1. clean tungsten (110) surface, HfCl4 adsorbed on a full inhibitor layer of 2,2,6,6-tetramethyl-3,5-heptanedione (enol) (bound by Hthd → C11H19O2* + ½ H2; 1.3 per nm²), less one molecule per cell,, simulation cell cross-section 1.48 nm²: optB88-vdW//r²SCAN+rVV10 (remark: not checked against measurements) E_ads of the molecule (negative = bound) -2.95 eV
2. bare (110) face of RuAl, surface Ru atom (bonded to 6 Al and 4 Ru, and to N and Al of the adsorbate; 0.2 Å above the adsorbate-free surface's top heavy atom; one of 2 alike) beside intact adsorbed Al(NMe2)3, adsorbed at a surface density of 1.00 × 10¹⁴ per cm²: PBEsol ΔSCF on r²SCAN+rVV10 geometries (remark: its lab check passed, but had no case like this) ΔBE(Ru 3d5/2) vs. the substrate peak 0.27 eV